crystal  symmetry  theory  result
Ga2F3  C2/m, No. 12  r2SCAN meta-GGA  density 4.585 g/cm³; mean distance to the nearest neighbour 2.035 Å; lattice constant a 14.26 Å; lattice constant b 3.972 Å
SrCaAs4O8  Cm  DFT-LDA  mean electron mass 1.46 m_e